compound, space group, system, theory, remark, result
TiTaNbC3, I4mm, +0.8% biaxial strain in the (001) plane, DFT-LDA, -, density of electronic states g(E) within roughly 0.2 eV on either side of the Fermi level 0.326 states/eV per atom; strain-induced change in total energy 3.133 meV per atom; mean in-plane stress σ∥ (positive = tensile) 6.034 GPa
Pt2LuSi2, "I4/mmm, no. 139", -, WC, -, density of electronic states g(E) within roughly 0.2 eV on either side of the Fermi level 0.569 states/eV per atom
CoLaO2Se, "Pmm2, no. 25", keeping the LaCoO2S lattice, DFT (PBE), -, density of electronic states g(E) within roughly 0.2 eV on either side of the Fermi level 0.572 states/eV per atom
ZrNb3C2N2, Pm, on the lattice of TaNb3C2N2, r2SCAN meta-GGA, -, density of electronic states g(E) within roughly 0.2 eV on either side of the Fermi level 0.496 states/eV per atom
Al7In, "P4/mmm, no. 123", -, DFT (PBE), -, density of electronic states g(E) within roughly 0.2 eV on either side of the Fermi level 0.384 states/eV per atom
L12 Co3Ta, -, biaxially strained by -1.5% in the (111) plane, DFT (PBEsol), -, density of electronic states g(E) within roughly 0.2 eV on either side of the Fermi level 0.956 states/eV per atom; Fermi-surface average of vF 2.601 10⁵ m/s; mean in-plane stress σ∥ (positive = tensile) -9.625 GPa
B2Al2N3P, "Pmm2, no. 25", -, revPBE, -, density of electronic states g(E) within roughly 0.2 eV on either side of the Fermi level 0.169 states/eV per atom
Nb3MoN4, Pm-3m, -, WC, doubtful, density of electronic states g(E) within roughly 0.2 eV on either side of the Fermi level 0.524 states/eV per atom
VLiNBr, "P-6m2, no. 187", -, DFT-LDA, -, density of electronic states g(E) within roughly 0.2 eV on either side of the Fermi level 0.522 states/eV per atom; DOS spin polarization near EF -15.69 %; largest on-site spin moment 0.735 μ_B
MoP, "P-6m2, no. 187", "under biaxial strain of +2% in the (0001) plane, other dimensions fixed", LAK, -, density of electronic states g(E) within roughly 0.2 eV on either side of the Fermi level 0.408 states/eV per atom; Fermi-surface average of vF 5.867 10⁵ m/s
alpha-Ti, P63/mmc, +0.8% biaxial strain in the (0001) plane, WC, -, density of electronic states g(E) within roughly 0.2 eV on either side of the Fermi level 1.067 states/eV per atom; Fermi-surface average of vF 2.747 10⁵ m/s
NiBe, "Pm-3m, no. 221", -, DFT (PBEsol), -, density of electronic states g(E) within roughly 0.2 eV on either side of the Fermi level 0.478 states/eV per atom; Fermi-surface average of vF 4.577 10⁵ m/s
TaRu, P4/mmm, started as P4/mmm, TPSS, -, density of electronic states g(E) within roughly 0.2 eV on either side of the Fermi level 0.995 states/eV per atom; Fermi-surface average of vF 4.868 10⁵ m/s
Co4NbTa, "F-43m, no. 216", uniaxial strain ∥ [001]: -1%, DFT (PBE), -, density of electronic states g(E) within roughly 0.2 eV on either side of the Fermi level 1.522 states/eV per atom; DOS spin polarization near EF -10.89 %; largest on-site spin moment 0.245 μ_B; strain-induced change in total energy 1.116 meV per atom; uniaxial normal stress (compression negative) -2.676 GPa
fluorite-type PtGa2, Fm-3m, -, r2SCAN+SOC, -, density of electronic states g(E) within roughly 0.2 eV on either side of the Fermi level 0.351 states/eV per atom; Fermi-surface average of vF 10.93 10⁵ m/s
VCr3Si4, "R3, no. 146", -, DFT (PBE), -, density of electronic states g(E) within roughly 0.2 eV on either side of the Fermi level 0.935 states/eV per atom
Cu3Au-type Au3Pd, -, uniaxial strain ∥ [001]: -1.5%, DFT (PBEsol), doubtful, density of electronic states g(E) within roughly 0.2 eV on either side of the Fermi level 0.321 states/eV per atom
Ca2HfRuO6, P4/mmm, -, DFT (PBE), doubtful, density of electronic states g(E) within roughly 0.2 eV on either side of the Fermi level 0.263 states/eV per atom; DOS spin polarization near EF -48.66 %; largest on-site spin moment 1.400 μ_B
Ga3N2As, "Imm2, no. 44", -, DFT (PBEsol), doubtful, density of electronic states g(E) within roughly 0.2 eV on either side of the Fermi level 0.051 states/eV per atom
Cd2PtLi, "Fm-3m, no. 225", -, SCAN, -, density of electronic states g(E) within roughly 0.2 eV on either side of the Fermi level 0.303 states/eV per atom; Fermi-surface average of vF 10.78 10⁵ m/s
Ag3Pd3Sn2, Pm, -, DFT (PBEsol), -, density of electronic states g(E) within roughly 0.2 eV on either side of the Fermi level 0.357 states/eV per atom
Pt2GeSi, Pmc21, -, DFT (PBEsol), -, density of electronic states g(E) within roughly 0.2 eV on either side of the Fermi level 0.252 states/eV per atom
Co3LuB2, "P6/mmm, no. 191", keeping the ScCo3B2 lattice, LAK, -, density of electronic states g(E) within roughly 0.2 eV on either side of the Fermi level 0.337 states/eV per atom; DOS spin polarization near EF -28.72 %; largest on-site spin moment 0.493 μ_B
BiTaSe4, -, "sheet, +0.5% uniaxial strain in its plane, at right angles to a shortest lattice vector", DFT (PBE), -, density of electronic states g(E) within roughly 0.2 eV on either side of the Fermi level 0.292 states/eV per atom; strain-induced change in total energy 0.131 meV per atom; uniaxial membrane stress (negative in compression) 0.288 N/m